Relaxed structures from a DFT study of interstitial Ta at the ⟨100⟩ edge dislocation in Ta (Im-3m)

They can include metastable forms and reference structures, such as a clean host or a free molecule. Learned potentials proposed many of the starting structures, and made any amorphous part.

The defect in the dipole's cell (Ta409), relaxed in PBEsol with the first 202 atoms held:
409
Lattice="28.0768 0 0 0.112 27.8346 2.3206 0 0 9.2825" pbc="T T T"
Ta 1.74 1.215 2.318
Ta 12.309 1.242 2.318
Ta 5.327 1.472 2.318
Ta 8.729 1.502 2.318
Ta 14.313 3.249 2.318
Ta 27.883 3.274 2.318
Ta 3.347 3.497 2.319
Ta 10.697 3.538 2.317
Ta 7.019 3.828 2.317
Ta 16.106 5.436 2.319
Ta 19.435 5.353 2.319
Ta 22.764 5.365 2.319
Ta 26.097 5.458 2.318
Ta 1.37 5.593 2.318
Ta 12.763 5.572 2.317
Ta 4.778 5.749 2.321
Ta 9.258 5.774 2.313
Ta 17.836 7.697 2.318
Ta 21.106 7.659 2.319
Ta 24.381 7.711 2.319
Ta 14.589 7.81 2.318
Ta 27.636 7.831 2.318
Ta 2.739 8.019 2.319
Ta 11.427 8.005 2.315
Ta 5.71 8.284 2.317
Ta 8.484 8.375 2.315
Ta 19.503 10.005 2.319
Ta 22.727 10.01 2.32
Ta 16.317 10.117 2.317
Ta 25.921 10.127 2.32
Ta 0.963 10.323 2.319
Ta 13.211 10.316 2.317
Ta 4.005 10.595 2.318
Ta 10.188 10.617 2.316
Ta 7.082 10.804 2.316
Ta 2.404 12.882 2.318
Ta 11.787 12.89 2.317
Ta 5.515 13.109 2.318
Ta 8.672 13.114 2.316
Ta 3.933 15.4 2.317
Ta 10.266 15.406 2.318
Ta 7.101 15.495 2.317
Ta 5.497 17.825 2.317
Ta 8.721 17.83 2.318
Ta 7.118 20.176 2.318
Ta 5.461 22.47 2.318
Ta 8.789 22.482 2.318
Ta 7.131 24.783 2.318
Ta 5.442 27.041 2.318
Ta 8.841 27.06 2.318
Ta 3.553 1.359 4.638
Ta 10.469 1.425 4.638
Ta 7.043 1.525 4.638
Ta 1.551 3.376 4.639
Ta 12.562 3.352 4.638
Ta 5.207 3.688 4.639
Ta 8.789 3.801 4.638
Ta 21.1 5.344 4.639
Ta 17.769 5.387 4.64
Ta 24.431 5.407 4.639
Ta 14.436 5.5 4.639
Ta 27.765 5.52 4.638
Ta 11.097 5.629 4.637
Ta 3.053 5.663 4.64
Ta 6.778 5.936 4.645
Ta 16.206 7.748 4.639
Ta 19.47 7.666 4.639
Ta 22.744 7.674 4.64
Ta 26.014 7.767 4.639
Ta 1.161 7.909 4.639
Ta 12.992 7.902 4.637
Ta 4.266 8.111 4.638
Ta 9.918 8.076 4.635
Ta 7.119 8.6 4.637
Ta 17.903 10.046 4.639
Ta 21.115 9.994 4.641
Ta 24.33 10.056 4.641
Ta 14.75 10.207 4.638
Ta 27.495 10.216 4.64
Ta 2.487 10.444 4.639
Ta 11.692 10.442 4.636
Ta 5.509 10.768 4.638
Ta 8.679 10.779 4.637
Ta 0.867 12.76 4.639
Ta 13.315 12.758 4.638
Ta 3.943 13.016 4.638
Ta 10.246 13.026 4.637
Ta 7.096 13.143 4.637
Ta 5.514 15.464 4.637
Ta 8.687 15.472 4.638
Ta 3.894 17.779 4.637
Ta 7.109 17.841 4.638
Ta 10.322 17.789 4.639
Ta 5.48 20.161 4.638
Ta 8.754 20.169 4.639
Ta 7.124 22.491 4.639
Ta 5.441 24.76 4.639
Ta 8.823 24.775 4.639
Ta 3.726 26.98 4.638
Ta 10.546 27.007 4.639
Ta 7.143 27.07 4.639
Ta 1.74 1.215 6.959
Ta 12.309 1.242 6.959
Ta 5.327 1.472 6.959
Ta 8.729 1.501 6.959
Ta 14.313 3.249 6.96
Ta 27.883 3.274 6.959
Ta 3.347 3.497 6.96
Ta 10.697 3.538 6.958
Ta 7.019 3.828 6.959
Ta 16.106 5.436 6.96
Ta 19.435 5.353 6.96
Ta 22.764 5.365 6.96
Ta 26.097 5.458 6.959
Ta 1.37 5.593 6.959
Ta 12.763 5.572 6.958
Ta 4.778 5.749 6.962
Ta 9.258 5.774 6.954
Ta 17.836 7.697 6.96
Ta 21.106 7.659 6.961
Ta 24.381 7.711 6.96
Ta 14.589 7.81 6.959
Ta 27.636 7.831 6.959
Ta 2.739 8.019 6.96
Ta 11.427 8.005 6.956
Ta 5.71 8.284 6.958
Ta 8.484 8.375 6.956
Ta 19.503 10.005 6.96
Ta 22.727 10.01 6.962
Ta 16.317 10.117 6.959
Ta 25.921 10.127 6.961
Ta 0.963 10.323 6.96
Ta 13.211 10.316 6.958
Ta 4.005 10.595 6.959
Ta 10.188 10.617 6.957
Ta 7.082 10.804 6.958
Ta 2.404 12.882 6.959
Ta 11.787 12.89 6.958
Ta 5.515 13.109 6.959
Ta 8.672 13.114 6.957
Ta 3.933 15.4 6.958
Ta 10.266 15.406 6.959
Ta 7.101 15.495 6.958
Ta 5.497 17.825 6.958
Ta 8.721 17.83 6.959
Ta 7.118 20.176 6.959
Ta 5.461 22.47 6.96
Ta 8.789 22.482 6.959
Ta 7.131 24.783 6.959
Ta 5.442 27.041 6.959
Ta 8.841 27.06 6.96
Ta 3.553 1.359 9.279
Ta 10.469 1.425 9.279
Ta 7.043 1.525 9.279
Ta 1.551 3.376 9.28
Ta 12.562 3.352 9.279
Ta 5.206 3.688 9.28
Ta 8.789 3.801 9.279
Ta 21.1 5.343 9.28
Ta 17.769 5.387 9.281
Ta 24.431 5.407 9.279
Ta 14.436 5.5 9.28
Ta 27.765 5.52 9.279
Ta 11.097 5.629 9.277
Ta 3.053 5.663 9.281
Ta 6.778 5.936 9.285
Ta 16.206 7.748 9.28
Ta 19.47 7.666 9.28
Ta 22.744 7.674 9.281
Ta 26.014 7.767 9.28
Ta 1.161 7.909 9.28
Ta 12.992 7.902 9.277
Ta 4.266 8.111 9.279
Ta 9.918 8.076 9.276
Ta 7.119 8.6 9.277
Ta 17.903 10.046 9.279
Ta 21.115 9.994 9.281
Ta 24.33 10.056 9.282
Ta 14.75 10.207 9.279
Ta 27.495 10.216 9.28
Ta 2.487 10.444 9.28
Ta 11.692 10.442 9.277
Ta 5.509 10.768 9.279
Ta 8.679 10.779 9.277
Ta 0.867 12.76 9.28
Ta 13.315 12.758 9.279
Ta 3.943 13.016 9.279
Ta 10.246 13.026 9.278
Ta 7.096 13.143 9.278
Ta 5.514 15.464 9.278
Ta 8.687 15.472 9.279
Ta 3.894 17.779 9.278
Ta 7.109 17.841 9.278
Ta 10.322 17.789 9.28
Ta 5.48 20.161 9.279
Ta 8.754 20.169 9.28
Ta 7.125 22.491 9.279
Ta 5.441 24.76 9.28
Ta 8.823 24.775 9.28
Ta 3.726 26.98 9.279
Ta 10.546 27.007 9.279
Ta 7.143 27.07 9.279
Ta 19.395 0.797 2.318
Ta 22.782 0.807 2.318
Ta 15.942 0.944 2.319
Ta 26.239 0.965 2.318
Ta 17.724 3.11 2.318
Ta 21.098 3.059 2.319
Ta 24.461 3.125 2.318
Ta 21.127 12.341 2.319
Ta 17.959 12.422 2.318
Ta 24.294 12.435 2.319
Ta 14.851 12.63 2.316
Ta 27.404 12.64 2.318
Ta 19.556 14.712 2.321
Ta 22.714 14.727 2.321
Ta 16.437 14.928 2.315
Ta 25.824 14.952 2.317
Ta 0.82 15.188 2.315
Ta 13.37 15.188 2.315
Ta 21.142 17.003 2.313
Ta 18.024 17.19 2.325
Ta 24.231 17.234 2.333
Ta 14.996 17.497 2.308
Ta 27.267 17.509 2.312
Ta 2.309 17.698 2.313
Ta 11.896 17.707 2.312
Ta 16.727 19.808 2.309
Ta 25.542 19.818 2.306
Ta 0.619 19.995 2.313
Ta 13.601 20.006 2.304
Ta 3.855 20.117 2.317
Ta 10.377 20.133 2.315
Ta 26.921 22.244 2.333
Ta 15.392 22.255 2.3
Ta 2.158 22.374 2.318
Ta 12.094 22.398 2.312
Ta 17.428 24.344 2.305
Ta 24.972 24.384 2.287
Ta 0.391 24.574 2.323
Ta 13.884 24.598 2.312
Ta 3.77 24.718 2.319
Ta 10.501 24.738 2.317
Ta 19.443 26.357 2.315
Ta 22.933 26.354 2.301
Ta 15.887 26.621 2.305
Ta 26.51 26.636 2.308
Ta 2.001 26.893 2.319
Ta 12.266 26.928 2.314
Ta 19.662 19.401 2.354
Ta 22.567 19.478 2.399
Ta 23.625 22.099 2.396
Ta 21.183 24.115 2.459
Ta 18.762 22.035 2.672
Ta 21.09 0.75 4.644
Ta 17.686 0.842 4.648
Ta 14.155 1.073 4.644
Ta 28.017 1.088 4.643
Ta 19.411 3.061 4.644
Ta 22.781 3.069 4.648
Ta 16.026 3.17 4.642
Ta 26.159 3.187 4.644
Ta 19.541 12.36 4.64
Ta 22.714 12.369 4.641
Ta 16.395 12.51 4.638
Ta 25.859 12.524 4.64
Ta 21.134 14.683 4.64
Ta 17.984 14.791 4.641
Ta 24.281 14.819 4.64
Ta 14.904 15.056 4.64
Ta 27.36 15.068 4.639
Ta 2.369 15.305 4.639
Ta 11.824 15.309 4.639
Ta 19.555 17.058 4.641
Ta 22.704 17.09 4.641
Ta 16.492 17.334 4.64
Ta 25.761 17.37 4.64
Ta 0.748 17.606 4.639
Ta 13.445 17.605 4.639
Ta 21.049 19.318 4.643
Ta 18.144 19.656 4.643
Ta 24.055 19.718 4.64
Ta 15.136 19.882 4.641
Ta 27.118 19.906 4.639
Ta 2.233 20.06 4.638
Ta 11.99 20.077 4.639
Ta 21.599 21.969 4.636
Ta 16.905 22.169 4.641
Ta 25.292 22.18 4.638
Ta 0.509 22.317 4.639
Ta 13.726 22.334 4.64
Ta 3.805 22.426 4.639
Ta 10.445 22.448 4.639
Ta 19.267 24.167 4.639
Ta 23.185 24.213 4.638
Ta 15.588 24.528 4.64
Ta 26.739 24.496 4.637
Ta 2.081 24.656 4.639
Ta 12.183 24.68 4.639
Ta 21.202 26.344 4.639
Ta 17.675 26.479 4.639
Ta 24.719 26.515 4.639
Ta 0.227 26.779 4.638
Ta 14.048 26.798 4.638
Ta 24.488 0.849 4.653
Ta 18.763 22.035 6.61
Ta 21.185 24.116 6.818
Ta 24.231 17.234 6.947
Ta 19.662 19.4 6.931
Ta 22.57 19.477 6.883
Ta 23.627 22.1 6.88
Ta 26.921 22.243 6.945
Ta 19.396 0.748 6.959
Ta 22.779 0.752 6.96
Ta 15.957 0.921 6.96
Ta 26.222 0.936 6.96
Ta 21.093 3.041 6.96
Ta 17.723 3.104 6.959
Ta 24.47 3.118 6.96
Ta 21.127 12.341 6.963
Ta 17.959 12.422 6.96
Ta 24.294 12.435 6.961
Ta 14.851 12.63 6.96
Ta 27.404 12.64 6.962
Ta 19.557 14.712 6.961
Ta 22.714 14.727 6.959
Ta 16.438 14.928 6.965
Ta 25.824 14.952 6.963
Ta 0.82 15.189 6.963
Ta 13.369 15.187 6.963
Ta 21.142 17.002 6.971
Ta 18.025 17.19 6.955
Ta 14.996 17.496 6.972
Ta 27.267 17.509 6.966
Ta 2.309 17.698 6.963
Ta 11.896 17.706 6.967
Ta 16.726 19.807 6.973
Ta 25.54 19.819 6.974
Ta 0.617 19.995 6.965
Ta 13.6 20.006 6.975
Ta 3.854 20.117 6.959
Ta 10.376 20.133 6.963
Ta 15.392 22.255 6.981
Ta 2.157 22.374 6.96
Ta 12.094 22.398 6.966
Ta 17.429 24.344 6.975
Ta 24.974 24.384 6.987
Ta 0.391 24.574 6.955
Ta 13.883 24.597 6.966
Ta 3.769 24.718 6.958
Ta 10.501 24.738 6.961
Ta 19.445 26.357 6.963
Ta 22.935 26.354 6.976
Ta 15.887 26.622 6.973
Ta 26.51 26.636 6.97
Ta 2 26.894 6.957
Ta 12.266 26.928 6.961
Ta 21.109 21.711 7.935
Ta 21.09 0.749 9.275
Ta 17.686 0.842 9.271
Ta 24.488 0.849 9.266
Ta 14.155 1.073 9.276
Ta 28.017 1.088 9.276
Ta 19.411 3.06 9.276
Ta 22.78 3.069 9.271
Ta 16.026 3.17 9.277
Ta 26.16 3.187 9.275
Ta 19.538 12.357 9.281
Ta 22.715 12.366 9.282
Ta 16.398 12.518 9.28
Ta 25.858 12.53 9.281
Ta 21.135 14.684 9.282
Ta 17.986 14.804 9.282
Ta 24.281 14.824 9.282
Ta 14.909 15.071 9.28
Ta 27.353 15.083 9.281
Ta 2.367 15.305 9.28
Ta 11.825 15.308 9.28
Ta 19.549 17.05 9.282
Ta 22.732 17.07 9.282
Ta 16.544 17.398 9.282
Ta 25.712 17.435 9.28
Ta 0.729 17.611 9.28
Ta 13.469 17.613 9.281
Ta 21.153 19.234 9.282
Ta 18.367 19.819 9.283
Ta 15.227 19.926 9.281
Ta 23.885 19.916 9.283
Ta 27.084 19.92 9.281
Ta 2.234 20.056 9.28
Ta 11.997 20.075 9.28
Ta 17.131 22.23 9.282
Ta 25.294 22.24 9.279
Ta 0.504 22.302 9.28
Ta 13.761 22.326 9.281
Ta 3.809 22.426 9.28
Ta 10.443 22.449 9.28
Ta 19.5 23.921 9.279
Ta 22.809 23.86 9.281
Ta 15.621 24.471 9.28
Ta 26.802 24.491 9.28
Ta 2.088 24.649 9.28
Ta 12.187 24.675 9.28
Ta 21.177 26.228 9.279
Ta 17.751 26.39 9.28
Ta 24.64 26.379 9.28
Ta 0.25 26.781 9.28
Ta 14.046 26.792 9.28
Ta 21.105 21.711 10.623

The defect in the dipole's cell (Ta409), relaxed in PBEsol with the first 202 atoms held:
409
Lattice="28.0768 0 0 0.112 27.8346 2.3206 0 0 9.2825" pbc="T T T"
Ta 1.74 1.215 2.318
Ta 12.309 1.242 2.318
Ta 5.327 1.472 2.318
Ta 8.729 1.502 2.318
Ta 14.313 3.249 2.318
Ta 27.883 3.274 2.318
Ta 3.347 3.497 2.319
Ta 10.697 3.538 2.317
Ta 7.019 3.828 2.317
Ta 16.106 5.436 2.319
Ta 19.435 5.353 2.319
Ta 22.764 5.365 2.319
Ta 26.097 5.458 2.318
Ta 1.37 5.593 2.318
Ta 12.763 5.572 2.317
Ta 4.778 5.749 2.321
Ta 9.258 5.774 2.313
Ta 17.836 7.697 2.318
Ta 21.106 7.659 2.319
Ta 24.381 7.711 2.319
Ta 14.589 7.81 2.318
Ta 27.636 7.831 2.318
Ta 2.739 8.019 2.319
Ta 11.427 8.005 2.315
Ta 5.71 8.284 2.317
Ta 8.484 8.375 2.315
Ta 19.503 10.005 2.319
Ta 22.727 10.01 2.32
Ta 16.317 10.117 2.317
Ta 25.921 10.127 2.32
Ta 0.963 10.323 2.319
Ta 13.211 10.316 2.317
Ta 4.005 10.595 2.318
Ta 10.188 10.617 2.316
Ta 7.082 10.804 2.316
Ta 2.404 12.882 2.318
Ta 11.787 12.89 2.317
Ta 5.515 13.109 2.318
Ta 8.672 13.114 2.316
Ta 3.933 15.4 2.317
Ta 10.266 15.406 2.318
Ta 7.101 15.495 2.317
Ta 5.497 17.825 2.317
Ta 8.721 17.83 2.318
Ta 7.118 20.176 2.318
Ta 5.461 22.47 2.318
Ta 8.789 22.482 2.318
Ta 7.131 24.783 2.318
Ta 5.442 27.041 2.318
Ta 8.841 27.06 2.318
Ta 3.553 1.359 4.638
Ta 10.469 1.425 4.638
Ta 7.043 1.525 4.638
Ta 1.551 3.376 4.639
Ta 12.562 3.352 4.638
Ta 5.207 3.688 4.639
Ta 8.789 3.801 4.638
Ta 21.1 5.344 4.639
Ta 17.769 5.387 4.64
Ta 24.431 5.407 4.639
Ta 14.436 5.5 4.639
Ta 27.765 5.52 4.638
Ta 11.097 5.629 4.637
Ta 3.053 5.663 4.64
Ta 6.778 5.936 4.645
Ta 16.206 7.748 4.639
Ta 19.47 7.666 4.639
Ta 22.744 7.674 4.64
Ta 26.014 7.767 4.639
Ta 1.161 7.909 4.639
Ta 12.992 7.902 4.637
Ta 4.266 8.111 4.638
Ta 9.918 8.076 4.635
Ta 7.119 8.6 4.637
Ta 17.903 10.046 4.639
Ta 21.115 9.994 4.641
Ta 24.33 10.056 4.641
Ta 14.75 10.207 4.638
Ta 27.495 10.216 4.64
Ta 2.487 10.444 4.639
Ta 11.692 10.442 4.636
Ta 5.509 10.768 4.638
Ta 8.679 10.779 4.637
Ta 0.867 12.76 4.639
Ta 13.315 12.758 4.638
Ta 3.943 13.016 4.638
Ta 10.246 13.026 4.637
Ta 7.096 13.143 4.637
Ta 5.514 15.464 4.637
Ta 8.687 15.472 4.638
Ta 3.894 17.779 4.637
Ta 7.109 17.841 4.638
Ta 10.322 17.789 4.639
Ta 5.48 20.161 4.638
Ta 8.754 20.169 4.639
Ta 7.124 22.491 4.639
Ta 5.441 24.76 4.639
Ta 8.823 24.775 4.639
Ta 3.726 26.98 4.638
Ta 10.546 27.007 4.639
Ta 7.143 27.07 4.639
Ta 1.74 1.215 6.959
Ta 12.309 1.242 6.959
Ta 5.327 1.472 6.959
Ta 8.729 1.501 6.959
Ta 14.313 3.249 6.96
Ta 27.883 3.274 6.959
Ta 3.347 3.497 6.96
Ta 10.697 3.538 6.958
Ta 7.019 3.828 6.959
Ta 16.106 5.436 6.96
Ta 19.435 5.353 6.96
Ta 22.764 5.365 6.96
Ta 26.097 5.458 6.959
Ta 1.37 5.593 6.959
Ta 12.763 5.572 6.958
Ta 4.778 5.749 6.962
Ta 9.258 5.774 6.954
Ta 17.836 7.697 6.96
Ta 21.106 7.659 6.961
Ta 24.381 7.711 6.96
Ta 14.589 7.81 6.959
Ta 27.636 7.831 6.959
Ta 2.739 8.019 6.96
Ta 11.427 8.005 6.956
Ta 5.71 8.284 6.958
Ta 8.484 8.375 6.956
Ta 19.503 10.005 6.96
Ta 22.727 10.01 6.962
Ta 16.317 10.117 6.959
Ta 25.921 10.127 6.961
Ta 0.963 10.323 6.96
Ta 13.211 10.316 6.958
Ta 4.005 10.595 6.959
Ta 10.188 10.617 6.957
Ta 7.082 10.804 6.958
Ta 2.404 12.882 6.959
Ta 11.787 12.89 6.958
Ta 5.515 13.109 6.959
Ta 8.672 13.114 6.957
Ta 3.933 15.4 6.958
Ta 10.266 15.406 6.959
Ta 7.101 15.495 6.958
Ta 5.497 17.825 6.958
Ta 8.721 17.83 6.959
Ta 7.118 20.176 6.959
Ta 5.461 22.47 6.96
Ta 8.789 22.482 6.959
Ta 7.131 24.783 6.959
Ta 5.442 27.041 6.959
Ta 8.841 27.06 6.96
Ta 3.553 1.359 9.279
Ta 10.469 1.425 9.279
Ta 7.043 1.525 9.279
Ta 1.551 3.376 9.28
Ta 12.562 3.352 9.279
Ta 5.206 3.688 9.28
Ta 8.789 3.801 9.279
Ta 21.1 5.343 9.28
Ta 17.769 5.387 9.281
Ta 24.431 5.407 9.279
Ta 14.436 5.5 9.28
Ta 27.765 5.52 9.279
Ta 11.097 5.629 9.277
Ta 3.053 5.663 9.281
Ta 6.778 5.936 9.285
Ta 16.206 7.748 9.28
Ta 19.47 7.666 9.28
Ta 22.744 7.674 9.281
Ta 26.014 7.767 9.28
Ta 1.161 7.909 9.28
Ta 12.992 7.902 9.277
Ta 4.266 8.111 9.279
Ta 9.918 8.076 9.276
Ta 7.119 8.6 9.277
Ta 17.903 10.046 9.279
Ta 21.115 9.994 9.281
Ta 24.33 10.056 9.282
Ta 14.75 10.207 9.279
Ta 27.495 10.216 9.28
Ta 2.487 10.444 9.28
Ta 11.692 10.442 9.277
Ta 5.509 10.768 9.279
Ta 8.679 10.779 9.277
Ta 0.867 12.76 9.28
Ta 13.315 12.758 9.279
Ta 3.943 13.016 9.279
Ta 10.246 13.026 9.278
Ta 7.096 13.143 9.278
Ta 5.514 15.464 9.278
Ta 8.687 15.472 9.279
Ta 3.894 17.779 9.278
Ta 7.109 17.841 9.278
Ta 10.322 17.789 9.28
Ta 5.48 20.161 9.279
Ta 8.754 20.169 9.28
Ta 7.125 22.491 9.279
Ta 5.441 24.76 9.28
Ta 8.823 24.775 9.28
Ta 3.726 26.98 9.279
Ta 10.546 27.007 9.279
Ta 7.143 27.07 9.279
Ta 19.395 0.798 2.318
Ta 22.782 0.806 2.319
Ta 15.943 0.944 2.319
Ta 26.239 0.966 2.318
Ta 17.724 3.11 2.318
Ta 21.097 3.059 2.319
Ta 24.461 3.125 2.318
Ta 21.127 12.341 2.319
Ta 17.959 12.423 2.318
Ta 24.294 12.435 2.319
Ta 14.851 12.63 2.316
Ta 27.404 12.64 2.318
Ta 19.556 14.713 2.32
Ta 22.714 14.727 2.321
Ta 16.438 14.929 2.315
Ta 25.824 14.952 2.317
Ta 0.82 15.188 2.316
Ta 13.37 15.188 2.315
Ta 21.142 17.003 2.313
Ta 18.026 17.192 2.325
Ta 24.231 17.234 2.333
Ta 14.997 17.498 2.308
Ta 27.268 17.509 2.313
Ta 2.309 17.698 2.313
Ta 11.896 17.707 2.312
Ta 16.727 19.81 2.308
Ta 25.542 19.818 2.307
Ta 0.619 19.995 2.313
Ta 13.6 20.007 2.305
Ta 3.856 20.117 2.317
Ta 10.376 20.133 2.315
Ta 26.922 22.243 2.334
Ta 15.39 22.256 2.3
Ta 2.158 22.374 2.318
Ta 12.093 22.398 2.312
Ta 17.427 24.345 2.306
Ta 24.971 24.383 2.289
Ta 0.391 24.574 2.323
Ta 13.881 24.598 2.312
Ta 3.77 24.718 2.319
Ta 10.5 24.739 2.317
Ta 19.445 26.355 2.315
Ta 22.934 26.355 2.302
Ta 15.887 26.621 2.305
Ta 26.509 26.636 2.308
Ta 2 26.893 2.319
Ta 12.265 26.929 2.314
Ta 19.663 19.403 2.355
Ta 22.568 19.477 2.4
Ta 23.627 22.098 2.398
Ta 21.187 24.113 2.459
Ta 18.76 22.038 2.666
Ta 21.09 0.749 4.645
Ta 17.686 0.842 4.648
Ta 14.155 1.072 4.644
Ta 28.017 1.088 4.643
Ta 19.411 3.06 4.644
Ta 22.78 3.069 4.648
Ta 16.027 3.17 4.642
Ta 26.159 3.187 4.644
Ta 19.541 12.36 4.64
Ta 22.714 12.368 4.641
Ta 16.395 12.511 4.638
Ta 25.859 12.524 4.64
Ta 21.134 14.682 4.64
Ta 17.984 14.791 4.641
Ta 24.281 14.818 4.64
Ta 14.905 15.057 4.64
Ta 27.361 15.068 4.639
Ta 2.369 15.305 4.639
Ta 11.825 15.309 4.639
Ta 19.556 17.059 4.641
Ta 22.704 17.089 4.641
Ta 16.493 17.335 4.641
Ta 25.762 17.37 4.64
Ta 0.749 17.605 4.639
Ta 13.446 17.606 4.639
Ta 21.05 19.316 4.643
Ta 18.144 19.657 4.642
Ta 24.057 19.718 4.64
Ta 15.136 19.883 4.641
Ta 27.119 19.906 4.64
Ta 2.233 20.06 4.639
Ta 11.99 20.077 4.639
Ta 21.601 21.965 4.637
Ta 16.904 22.17 4.639
Ta 25.293 22.18 4.639
Ta 0.51 22.318 4.639
Ta 13.725 22.334 4.64
Ta 3.805 22.426 4.639
Ta 10.445 22.448 4.639
Ta 19.271 24.166 4.638
Ta 23.184 24.212 4.639
Ta 15.587 24.529 4.639
Ta 26.739 24.495 4.638
Ta 2.081 24.656 4.639
Ta 12.183 24.68 4.639
Ta 21.202 26.344 4.64
Ta 17.678 26.478 4.639
Ta 24.718 26.515 4.639
Ta 0.227 26.78 4.638
Ta 14.047 26.799 4.638
Ta 24.488 0.849 4.654
Ta 18.762 22.036 6.608
Ta 21.186 24.116 6.82
Ta 24.232 17.233 6.947
Ta 19.663 19.401 6.93
Ta 22.57 19.476 6.883
Ta 23.627 22.1 6.881
Ta 26.922 22.243 6.946
Ta 19.396 0.748 6.96
Ta 22.779 0.752 6.96
Ta 15.957 0.92 6.959
Ta 26.222 0.937 6.96
Ta 21.093 3.041 6.96
Ta 17.722 3.104 6.959
Ta 24.469 3.118 6.96
Ta 21.127 12.341 6.963
Ta 17.959 12.423 6.96
Ta 24.295 12.434 6.961
Ta 14.851 12.631 6.96
Ta 27.405 12.64 6.962
Ta 19.557 14.712 6.961
Ta 22.714 14.726 6.959
Ta 16.438 14.929 6.965
Ta 25.824 14.952 6.963
Ta 0.82 15.189 6.963
Ta 13.37 15.187 6.964
Ta 21.142 17.002 6.971
Ta 18.026 17.191 6.955
Ta 14.997 17.497 6.972
Ta 27.267 17.509 6.967
Ta 2.309 17.698 6.963
Ta 11.897 17.706 6.967
Ta 16.727 19.81 6.973
Ta 25.541 19.818 6.975
Ta 0.618 19.995 6.965
Ta 13.6 20.006 6.975
Ta 3.855 20.117 6.959
Ta 10.376 20.133 6.963
Ta 15.391 22.255 6.98
Ta 2.158 22.374 6.96
Ta 12.093 22.398 6.966
Ta 17.429 24.344 6.973
Ta 24.973 24.383 6.988
Ta 0.391 24.574 6.955
Ta 13.881 24.598 6.965
Ta 3.769 24.718 6.959
Ta 10.5 24.738 6.961
Ta 19.445 26.357 6.964
Ta 22.936 26.355 6.977
Ta 15.887 26.621 6.972
Ta 26.509 26.635 6.97
Ta 2 26.894 6.958
Ta 12.265 26.928 6.961
Ta 21.109 21.71 7.935
Ta 21.089 0.749 9.276
Ta 17.686 0.841 9.27
Ta 24.487 0.849 9.267
Ta 14.155 1.072 9.276
Ta 28.017 1.088 9.276
Ta 19.411 3.06 9.276
Ta 22.779 3.069 9.271
Ta 16.026 3.17 9.277
Ta 26.16 3.187 9.275
Ta 19.538 12.357 9.281
Ta 22.715 12.366 9.282
Ta 16.398 12.519 9.28
Ta 25.858 12.53 9.281
Ta 21.135 14.683 9.281
Ta 17.986 14.805 9.282
Ta 24.282 14.824 9.282
Ta 14.909 15.072 9.28
Ta 27.353 15.084 9.281
Ta 2.367 15.305 9.28
Ta 11.825 15.308 9.28
Ta 19.549 17.05 9.282
Ta 22.732 17.069 9.282
Ta 16.546 17.402 9.282
Ta 25.712 17.436 9.28
Ta 0.729 17.611 9.28
Ta 13.47 17.613 9.281
Ta 21.153 19.233 9.282
Ta 18.372 19.83 9.283
Ta 15.227 19.927 9.281
Ta 23.884 19.916 9.283
Ta 27.085 19.92 9.282
Ta 2.234 20.056 9.28
Ta 11.996 20.075 9.28
Ta 17.126 22.234 9.281
Ta 25.295 22.239 9.28
Ta 0.504 22.303 9.281
Ta 13.76 22.326 9.28
Ta 3.809 22.426 9.28
Ta 10.442 22.449 9.28
Ta 19.504 23.916 9.282
Ta 22.813 23.86 9.282
Ta 15.616 24.474 9.279
Ta 26.801 24.49 9.281
Ta 2.088 24.65 9.281
Ta 12.186 24.676 9.279
Ta 21.179 26.227 9.279
Ta 17.753 26.388 9.28
Ta 24.641 26.38 9.281
Ta 0.249 26.781 9.28
Ta 14.044 26.793 9.279
Ta 21.109 21.708 10.624
